First-principles data

crystal, case, theory, remark, result
an extra Pt atom in amorphous W2N, "relaxed from the largest voids, mean over sites", r2SCAN meta-GGA, not checked against measurements; a learned potential made the glass, solution energy (against bulk Pt) 0.07 eV
gas-phase reaction BH(NMe2)2 → B(NMe2)2 + H, -, a collision-limit estimate on PBE0-D3(BJ), not checked against measurements, log10 of an upper bound on the high-pressure rate constant in s⁻¹ (200 °C) -29.7; log10 of an upper bound on the high-pressure rate constant in s⁻¹ (300 °C) -21.5; log10 of an upper bound on the high-pressure rate constant in s⁻¹ (400 °C) -15.8
a-SiO2 (4.1 OH/nm²), "surface O atom (bonded to H and Si, and to Al of the adsorbate; donating an H bond to O; 0.1 Å below the adsorbate-free surface's top heavy atom) beside intact adsorbed AlCl3, coverage 0.69 per nm²", HSE06 ΔSCF on r²SCAN+rVV10 geometries, "its lab check passed, but had no case like this; one small patch, and a learned potential made the glass; the surface is metastable, as it has a lower form", "core-level O 1s binding energy (from the vacuum level of the adsorbate-free surface, calibrated to one measured line) 539.45 eV; core-level O 1s binding-energy shift (relative to the substrate's own line) 1.28 eV"
interstitial H in amorphous In-Zn oxide (In:Zn = 2:1), -, HISS, "a learned potential made the glass; not checked against measurements; some of its traps are shallow in r2SCAN, and may ionise in a larger cell", "standard deviation over samples of the transition level (+1/-1, between each charge's most stable site) 0.14 eV"
Hf on Ga's site near the interface of amorphous HfO2 on amorphous InGa3Zn2O8, 2.8 Å into the amorphous InGa3Zn2O8 from interface 1, TASK, one site in one model; shallow levels aren't counted; includes a wider rearrangement of the stack, stable charge across the gap of amorphous InGa3Zn2O8 1 e
decomposition of chemisorbed or physisorbed CH3CHCHC(CH3)O to surface-bound CH3CCHC(CH3)O and H on Al/Ni-terminated NiAl(110), -, optB88-vdW//rev-vdW-DF2, not checked against measurements, reaction energy (each species adsorbed separately) 0.33 eV
neutral Si–N hydrolysis of Si(OH)3-NHSi(OH)3 (Si3N4 cluster model) in water, "3 further explicit waters, in pure water, associative path", ωB97M-V/C-PCM//B3LYP-D4, this method missed its lab check, "Gibbs energy of the reactant complex relative to the separated reactants (25 °C) 3.4 kJ/mol; Gibbs energy of the first transition state relative to the separated reactants (Si-O forms, 25 °C) 69.1 kJ/mol; Gibbs energy of the first intermediate relative to the separated reactants (adduct, 25 °C) 68.9 kJ/mol; Gibbs energy of the second transition state relative to the separated reactants (2 H transfers, 25 °C) 82.6 kJ/mol; Gibbs energy of the second intermediate relative to the separated reactants (adduct, 25 °C) 20.3 kJ/mol; Gibbs energy of the third transition state relative to the separated reactants (Si-N breaks, 25 °C) 21.7 kJ/mol"
gaseous BF(NH3), name: amminefluoroboron, ωB97M-V//ωB97X-D3(BJ), -, change in the cation's energy on relaxing from the neutral's geometry -2.50 eV